DFT results

In₄GaP₅ (Cm), neutral phosphorus-site vacancy (site 1 of 5), periodic cell with 30 atoms / LDA (remark: doubtful) / net spin moment of the cell 0.008 μB / largest spin moment on one atom 0.002 μB
MoSi2-type Hf2Cu (I4/mmm), (001) surface, 5.5 Å film / PBEsol / surface energy 2.7 J/m2
Na3Sb (Cmcm), under -1.2% of biaxial strain in the (11-20) plane / PBEsol / lattice constant a 5.347 Å / lattice constant b 9.077 Å / lattice constant c 9.317 Å
Ge₂N₂O (Cmc2₁) / PBE0@PBE / computed smallest direct gap 5.007 eV
MoReS2Te2 (Imm2), (110) surface, 5.0 Å film / r2SCAN+rVV10 / density of states within about 0.2 eV of the Fermi level 0.482 states/eV per atom
Sr₄Hf₂ZrTiO₁₂ (P4/m) / PBEsol / volume 13 Å³/atom
In₂SeS (P6₃mc), 2D slab, 1 layer thick / LDA / computed band gap 1.5 eV
B2 CoAl, neutral hydrogen interstitial, periodic cell with 32 atoms / PBE / largest shift of a host atom 0.108 Å